First-principles data

one Ir adatom on the Ta(110) surface biaxially compressed by 3% / r2SCAN+rVV10 / d_TS(ad–Ta), shortest, lowest-barrier hop 2.40 Å / height above the topmost atom of the clean surface at the saddle point of the lowest-barrier hop 1.81 Å / net atomic charge from Bader analysis at the saddle of the easiest hop -1.13 e / adatom local spin magnetic moment, magnitude, by Hirshfeld analysis at the saddle of the minimum-barrier hop 0.00 Bohr magnetons